{"compound": "AgPdCrO4", "space_group": "Pnma", "method": "r2SCAN+U", "mass density [g cm⁻³]": 7.26}
{"compound": "Al12Hf8Ta5Ti3", "space_group": "P6mm, hexagonal", "method": "r²SCAN", "net spin moment [Bohr magnetons per atom]": 0.00}
{"compound": "Bi2SnSr", "space_group": "I-42d, tetragonal", "system": "temperature: 300, bands: hse06, doping: 20", "method": "Boltzmann transport with scattering in proportion to the density of states (r2SCAN's bands fitted to HSE06's, with spin-orbit coupling)", "n-type Seebeck coefficient S (n = 10²⁰ cm⁻³, T = 300 K, scattering rate ∝ DOS) [uV/K]": 38, "S (p = 10²⁰ cm⁻³, T = 300 K, τ⁻¹ ∝ DOS) [uV/K]": 38}
{"compound": "Mg2N3P", "space_group": "Cmc21, orthorhombic", "system": "temperature: 300, grain: 20", "method": "HSE", "BTE-predicted c-direction phonon thermal conductivity κ_ph at 300 K in HSE06 [W m-1 K-1]": 33.24}